DFT results

According to DFT-r2SCAN, the H interstitial (H_{i}) in diamond-cubic germanium (Fd-3m, #227) (at the measured lattice, charge -1) (remark: such values missed their lab check; one k-point can split like atoms by about 0.3 eV) has an initial-state Ge 2p BE shift vs. pristine bulk (one atom, 1.7 Å from defect center) of -0.64 eV, a Ge 2p binding-energy shift from the defect-free crystal in the initial-state approximation (average of 3 atoms 2.6 Å from the defect center) of -0.26 eV, a Ge 2p binding-energy shift from the defect-free crystal in the initial-state approximation (average of 3 atoms 2.8 Å from the defect center) of -0.39 eV, a Ge 2p binding-energy shift from the defect-free crystal in the initial-state approximation (average of 3 atoms 3.0 Å from the defect center) of -0.17 eV, an initial-state Ge 2p BE shift vs. pristine bulk (one atom, 4.4 Å from defect center) of -0.63 eV and a Ge 2p binding-energy shift from the defect-free crystal in the initial-state approximation (average of 4 atoms 4.6 Å from the defect center) of -0.19 eV.